Simulation summary

crystal & space group & case & method & remark & result & expt. \\
\hline
Ta$_2$AlC MAX phase & P6$_3$/mmc, #194 & - & GGA-PBEsol & - & DOS near E$_F$ (about ±0.4 eV) 0.310 states/eV per atom & - \\
ZrNbCN & Pmm2, #25 & substitutional O on the N site (next to 4 Nb and 2 Zr), site fraction 1/8 & r2SCAN+rVV10 & - & DOS near E$_F$ (about ±0.4 eV) 0.276 states/eV per atom & - \\
ZrCd & P4/nmm, #129 & neutral Cd vacancy, supercell size: 36 atoms & r²SCAN & - & DOS near E$_F$ (about ±0.4 eV) 0.700 states/eV per atom & - \\
YZrPSe & R3m & neutral Se interstitial, 28-atom cell & GGA-PBEsol & - & DOS near E$_F$ (about ±0.4 eV) 0.347 states/eV per atom & - \\
Au$_3$Ag$_3$Al$_2$ & P$\bar{6}$2m, #189 & substitutional Hg on the Au site, site fraction 1/9 & r2SCAN-L & - & DOS near E$_F$ (about ±0.4 eV) 0.230 states/eV per atom & - \\
Ca$_2$MgAg$_3$Al$_4$ & P$\bar{4}$m2, #115 & - & r²SCAN & - & DOS near E$_F$ (about ±0.4 eV) 0.475 states/eV per atom & - \\
Y$_4$AuAg$_3$ & P4/mmm, #123 & - & GGA-PBEsol & - & DOS near E$_F$ (about ±0.4 eV) 0.770 states/eV per atom & - \\
MnAl & Pm-3m & - & HISS & - & DOS near E$_F$ (about ±0.4 eV) 0.291 states/eV per atom; spin polarization near E$_F$ -52.07 %; largest local spin magnetic moment μ$_{spin}$ 4.056 μ_B & MnAl (τ, P4/mmm): ordered moment 1.94 μB (for Mn) \\
BaSr3IrS6 & R-3c & - & r²SCAN & doubtful: the average over energy may be far from the value at the Fermi level itself, and can even change the other way & DOS near E$_F$ (about ±0.4 eV) 0.566 states/eV per atom & - \\
Sc$_7$Co$_2$Se$_2$ & Imm2, #44 & - & optPBE-vdW & - & DOS near E$_F$ (about ±0.4 eV) 0.894 states/eV per atom & - \\
mitrofanovite Pt$_3$Te$_4$ & R$\bar{3}$m, #166 & substitutional Al on the Pt site (next to 3 Pt and 3 Te), site fraction 1/12 & GGA-PBEsol & - & DOS near E$_F$ (about ±0.4 eV) 0.378 states/eV per atom & - \\
In$_{10}$Sn$_4$Bi & I4/m, #87 & - & vdW-DF3-opt2 & - & DOS near E$_F$ (about ±0.4 eV) 0.438 states/eV per atom & - \\
RuPtAgAl & F-43m & neutral Al-on-Ag antisite, 32-atom cell & r²SCAN & - & DOS near E$_F$ (about ±0.4 eV) 0.707 states/eV per atom & - \\
In$_4$GaAsSb$_4$ & R3m, #160 & neutral interstitial As, supercell size: 30 atoms & GGA-PBEsol & doubtful: a missing or small moment may come from starting with too little spin, or none & DOS near E$_F$ (about ±0.4 eV) 0.140 states/eV per atom & - \\
Ce$_2$Si$_7$ & Cmmm, #65 & substitutional Sn on the Si site (4-fold site), site fraction 1/28 & BEEF-vdW & - & DOS near E$_F$ (about ±0.4 eV) 1.180 states/eV per atom & - \\
Hf$_5$ZnSb$_3$ & P6$_3$/mcm, #193 & neutral interstitial Zn, supercell size: 36 atoms & optPBE-vdW & - & DOS near E$_F$ (about ±0.4 eV) 0.471 states/eV per atom & - \\
V$_4$C$_2$PS & P$\bar{6}$m2, #187 & neutral vanadium vacancy (site 1 of 2), supercell size: 32 atoms & GGA-PBEsol & - & DOS near E$_F$ (about ±0.4 eV) 0.533 states/eV per atom & - \\
NaRuBi$_2$O$_6$ & R3, #146 & - & SCAN+rVV10 & - & DOS near E$_F$ (about ±0.4 eV) 0.484 states/eV per atom & - \\
rock-salt indium monoselenide & Fm$\bar{3}$m, #225 & substitutional Gd on the In site, site fraction 1/16 & GGA-PBEsol & - & DOS near E$_F$ (about ±0.4 eV) 0.506 states/eV per atom; spin polarization near E$_F$ -15.59 %; total spin magnetic moment of the cell 6.979 μ_B; largest local spin magnetic moment μ$_{spin}$ 6.891 μ_B & - \\
Sr2Ca6Ir & Fm-3m & Pt substituting for Ir, 1 in 4 & optB88-vdW & - & DOS near E$_F$ (about ±0.4 eV) 0.913 states/eV per atom & - \\
D019 Ni$_3$Sn & - & substitutional Ag on the Sn site, site fraction 1/6 & LDA & - & DOS near E$_F$ (about ±0.4 eV) 1.173 states/eV per atom & - \\
Ti$_2$CuAl$_3$ & P6$_3$/mmc, #194 & neutral Al vacancy, supercell size: 36 atoms & r²SCAN & - & DOS near E$_F$ (about ±0.4 eV) 0.541 states/eV per atom; spin polarization near E$_F$ -25.57 %; total spin magnetic moment of the cell 12.42 μ_B; largest local spin magnetic moment μ$_{spin}$ 0.960 μ_B & - \\
La2Pt3InGe4 & P-4m2 & neutral Ge-on-Pt antisite (5-fold site), 30-atom cell & HSE & - & DOS near E$_F$ (about ±0.4 eV) 0.228 states/eV per atom & - \\
CaCu8As4 & I4/m & - & optPBE-vdW & - & DOS near E$_F$ (about ±0.4 eV) 0.312 states/eV per atom & - \\